DFT results

Task: estimate the r²SCAN result for interstitial Ge in NaMg4P3 (R-3m).
Answer: effective volume of one added germanium atom 14.6 Å^3 and ΔM_tot of the cell on adding one Ge atom 0.00 μ_B